PBEsol run on Ti2VN3 in I4/mmm finished: heat of formation = -1.7 eV atom⁻¹
revPBE run on hexagonal IrCo3 in P-6m2, hexagonal finished: net magnetic moment μ = 1.3 Bohr magnetons per atom
HSE06@PBE run on monoclinic ordered Ga0.75Al0.25As(010) surface in Cm, monoclinic, 10.2 Å thin film finished: IP = 5.4 eV
r2SCAN+D3(BJ) run on Janus SnSSe, sheet, 1-layer (remark: doubtful: it includes the strain energy of another functional's geometry) finished: heat of formation = -0.4 eV atom⁻¹
PBEsol run on ZrMoIr2Si2 in Pmn21, Pt substituting for Ir (site 1 of 2), 1 in 8 finished: mean density of states in a window of roughly ±0.4 eV centred on EF = 0.545 states/eV per atom
PBEsol run on 6H-SiC, neutral point defect Va_C (site 1 of 3), 48-atom supercell finished: average nearest-neighbor outward relaxation at the defect site = 0.036 Å, maximum host-atom displacement = 0.060 Å
PBEsol run on CdZnSn2O6 in R3, Cr substituting for Sn (site 1 of 2), 1 in 8 finished: substitution energy = 0.1 eV
MACE-MPA-0 (machine-learned potential) run on LaTaO4 in Cmc21, (010) surface, 7.3 Å film finished: surface energy = 0.7 J/m^2
rev-vdW-DF2 run on orthorhombic ordered Ba0.5Sr0.5ZrO3 in Amm2, orthorhombic finished: conduction-band effective mass = 0.56 m_0
HSE03 run on ordered MoSe0.5S1.5, sheet finished: calculated energy gap = 1.9 eV
PBE run on Hf3ZrO8 in Pmm2, Ta substituting for Hf (site 2 of 2), 1 in 6 finished: total spin moment ms of the cell = 0.986 μ_B, largest local spin magnetic moment μ_spin = 0.660 μ_B
r2SCAN run on rhombohedral PbGeSTe in R3m, rhombohedral, point defect As_Te, dopant: As, 25% finished: lattice parameter along the a axis = 4.093 Å, unit-cell edge length c = 22.47 Å, ⟨d⟩ from the doped site to its 3 NNs = 2.559 Å, atomic volume change ΔΩ/Ω0 = -2.400 %